DFT-r2SCAN run on NaRh6Si4 (space group P-6m2) finished: interband ε2 (0.5 eV) = 43, interband ε2 (0.75 eV) = 36, interband ε2 (1 eV) = 34, interband ε2 (1.25 eV) = 27, interband ε2 (1.5 eV) = 24, interband ε2 (2 eV) = 18
r²SCAN+rVV10 run on Cs2Mn3Te4 (space group Ibam) finished: energy above hull = 0.0 meV/atom, cohesive energy = 3.39 eV/atom, density = 5.00 g/cm³, formation energy with spin-orbit coupling = -0.946 eV/atom
DFT-r2SCAN run on MgPd7Sb2 (space group I4/mmm) finished: reflectance (450 nm) = 56 %, reflectance (550 nm) = 60 %, reflectance (633 nm) = 63 %, reflectance (650 nm) = 64 %
r²SCAN+rVV10 shifted to the HSE06 gap run on K2AgMgBr5 (space group Cmc21) finished: refractive index at 589 nm (along a) = 1.84, refractive index at 589 nm (along b) = 1.83, refractive index at 589 nm (along c) = 1.82